Relaxed structures from a DFT study of the ligand transfer F* + HCl → Cl* + HF, which hands Cl to a top Zr atom (originally bonded to 6 F) on β-ZrF4(-111)

They can include metastable forms and reference structures, such as a clean host or a free molecule. Learned potentials proposed many of the starting structures, and made any amorphous part.

A slab (ClF108HZr27), relaxed in r2SCAN+rVV10 with the first 40 atoms held:
137
Lattice="12.5928 0 0 -5.6259 14.2797 0 0 0 25" pbc="T T F"
F 6.562 5.092 6
F 6.148 13.282 6.018
F -0.37 8.184 6.238
F 1.135 10.67 6.421
F 6.27 8.835 6.526
F -0.159 4.394 6.559
F 0.443 13.901 6.705
F 3.51 0.959 6.776
F 0.489 1.557 6.794
F 4.364 11.042 6.801
F -3.847 11.376 6.829
F 8.179 2.036 6.931
F 2.119 6.652 6.933
F -2.265 6.295 7.135
F 5.268 2.695 7.272
Zr 12.093 0.12 7.498
Zr 0.02 9.569 7.461
F -1.667 10.677 7.642
F 10.385 1.208 7.726
Zr 5.885 4.556 7.659
F 4.163 5.598 7.713
Zr 5.387 9.849 7.846
Zr 4.942 0.502 7.925
Zr -1.109 5.087 8.024
F 9.955 3.728 8.215
F 3.912 8.376 8.154
F -2.123 13.208 8.306
F -4.617 13.315 8.34
F 6.993 10.913 8.529
F 7.528 3.866 8.616
F 1.436 8.527 8.563
Zr -3.421 11.593 8.655
F 5.202 13.104 8.728
Zr 8.681 2.07 8.759
F 0.542 6.084 8.799
Zr 2.582 6.747 8.757
F -1.248 8.412 8.835
F 6.688 1.378 8.873
F 6.454 6.139 8.859
F 0.396 10.797 9.154
F 6.271 8.592 9.336
F -0.283 3.621 9.378
F -3.407 9.609 9.401
F 8.807 0.094 9.462
F -0.161 0.957 9.483
F 4.023 1.572 9.55
F 4.4 10.834 9.533
F 0.055 13.409 9.455
F 5.019 3.991 9.566
F 2.645 4.786 9.664
F -1.966 6.075 9.755
F 4.328 6.813 10.074
F 8.289 7.272 10.139
F 10.357 2.156 10.162
F -1.77 11.547 10.17
F 2.147 12.139 10.176
F 1.717 2.518 10.415
Zr -2.417 7.991 10.418
Zr 4.07 12.694 10.383
F -4.282 12.045 10.629
Zr 6.241 7.14 10.725
F 7.94 2.635 10.805
Zr 3.621 3.172 10.757
F 1.867 7.258 10.811
Zr 0.131 11.918 10.831
Zr -0.324 2.317 10.975
F -0.484 7.883 11.144
F 5.961 12.751 11.113
F 6.793 5.166 11.227
F 0.785 9.948 11.441
F 5.593 2.815 11.641
F 5.644 8.987 11.604
F -0.848 4.264 11.715
F -2.527 9.369 11.833
F -0.493 13.796 11.824
F 0.277 0.467 11.884
F 3.756 14.073 11.894
F 4.008 11.328 11.989
F 9.225 4.315 12.114
F 3.511 4.628 12.127
F -2.539 6.715 12.13
F 3.477 1.697 12.158
F 3.117 8.941 12.188
F -3.128 13.624 12.331
F 5.037 6.667 12.43
F 7.461 7.399 12.408
F 10.838 1.954 12.494
Zr 7.288 3.622 12.484
Zr 1.073 8.186 12.492
F -1.018 11.445 12.527
F 1.438 12.142 12.483
Zr 7.546 12.763 12.505
F 0.877 2.745 12.71
F -3.76 11.191 13.089
F 6.296 11.15 13.117
F -0.123 6.531 13.191
Zr -1.768 5.149 13.327
Zr 4.722 9.729 13.269
F 8.156 2.002 13.405
F 2.339 6.72 13.393
Zr 4.121 0.062 13.506
F -0.718 8.906 13.56
F 5.594 13.575 13.592
F 5.542 4.217 13.655
F 7.775 5.186 13.833
Zr 9.914 0.743 13.885
F 1.594 9.691 13.931
Zr 4.051 5.695 14.034
Zr -2.103 10.399 14
F 9.117 8.759 14.116
F 5.132 1.527 14.204
F 6.462 8.901 14.223
F 0.274 13.402 14.345
F 2.906 13.494 14.263
F 2.514 1.18 14.441
F 10.061 3.705 14.377
F 2.727 3.969 14.368
F -0.135 4.341 14.386
F 4.089 8.217 14.377
F -4.724 13.22 14.365
Zr 7.777 7.237 14.505
F 3.65 10.982 14.489
Zr 1.601 11.793 14.548
F -2.128 12.685 14.485
F -0.607 1.612 14.647
F 9.788 6.374 14.632
Zr 1.106 2.674 14.819
F 5.884 6.437 14.832
F -0.244 10.991 14.941
F 9.639 1.102 15.702
F 3.572 5.892 15.834
F -2.611 10.422 15.81
H -4.629 13.924 15.93
F 7.885 7.461 16.361
F 1.896 11.973 16.391
F 1.148 3.471 16.522
Cl 1.063 0.547 16.873
